First-principles data

Calculations on the Mg_Hf defect in o-hafnium dioxide in Pca21 (charge -1, spin 1/2, about C1 symmetry, nucleus: O with 3 Hf at 2.02 to 2.21 Å, 2.6 Å from the atom with the most spin) with hybrid DFT (HSE06) (remark: this charge is never the stable one; the electron may be partly the host's own) yield an integrated p spin density inside the atomic PAW sphere of 0.059 electrons.